DFT results

With HISS, we obtain for the F_O defect in a-In-Ga-Zn-O with a cation ratio of In:Ga:Zn = 1:1:4 (site average) (remark: a learned potential made the glass; not checked against measurements; a lower hop is often missed; one hop doesn't show how mobile it is) a lowest barrier to a single site-to-site hop of F, q = +1 of 1.62 eV.